First-principles data

Task: estimate the r2SCAN result for AlIn₇Sb₈ (Pmm2) (uniaxial [001] strain of -4.5%) (remark: doubtful: the cells may differ in a second way, such as a distortion that only some of them made, so their differences needn't come from the stated change).
Answer: volume per atom 27.2 Å3/atom

Q: What does PBEsol give for KAlTe2 (C2/c)?
A: The K_0 is 14 GPa.

Task: estimate the PET-OMat-S (machine-learned potential) result for MnO₆ReSr₂ (Fm-3m).
Answer: volume per atom 13.3 Å3/atom

Task: estimate the SCAN result for Sr6TeS4Se (C2/m) (at 0.5 GPa).
Answer: hole effective mass m_h* harmonically averaged over directions 0.541 m_e

Task: estimate the SCAN result for PtS₈SnTi₂ (P3m1).
Answer: hole effective mass m_h* harmonically averaged over directions 1.774 m_e

Q: What does LDA give for Pb2Sc2O5 (C2/m) (remark: doubtful: it includes the strain energy of another functional's geometry)?
A: The ΔE_f is -2.77 eV per atom.

Q: What does HSE06 give for Ni₆SbSi (P4/mmm) (remark: doubtful: it includes the strain energy of another functional's geometry)?
A: The ΔE_f is -0.28 eV per atom.

Q: What does r2SCAN give for MgPbSe₂Sn₃Te₃ (Amm2) ((001) in-plane biaxial strain of +0.5%) (remark: doubtful)?
A: The elastic strain energy is 0.516 meV atom⁻¹.